With hybrid DFT (HSE06), we obtain for cubic double perovskite Sr<sub>2</sub>MnTeO<sub>6</sub> (remark: not the ground state) a maximum site-projected spin moment of 4.369 μ_B.
With r²SCAN+rVV10, we obtain for NaCoF6 (R-3) a maximum site-projected spin moment of 1.397 μ_B.
With TASK, we obtain for Cu<sub>3</sub>UO<sub>4</sub> (I4/mmm) a maximum site-projected spin moment of 1.409 μ_B.
Calculations on BaRhPO<sub>6</sub> (P312) with DFT (r2SCAN) yield a maximum site-projected spin moment of 0.957 μ_B.